DFT results

Formula & Symmetry & Functional & Calculated bandgap energy [eV] \\
\hline
monoclinic N5TiZr5 & C2/m & DFT (LDA) & 0.00 \\